First-principles data

Calculations on an N vacancy near the interface of Al2O3 on GaN(0001) (1.5 Å into the GaN from interface 1, the Ga face, (0001), of GaN against Al2O3, at a site bonded to 4 Ga) with TASK (remark: one site in one model; a metastable level in HSE06; the same calculation in HSE06 missed its lab check) yield a (0/-1) charge transition level above the VBM of GaN of 2.29 eV.

Calculations on a near-interface N dangling bond back-bonded to three Ga for SiO2 on polar GaN faces (1.1 Å into the GaN from interface 2, the N face, (000-1), of GaN against SiO2) with TASK (remark: one site in one model; the same calculation in HSE06 failed its lab check on Si and SiC) yield a (0/-1) charge transition level above the VBM of GaN of 1.30 eV.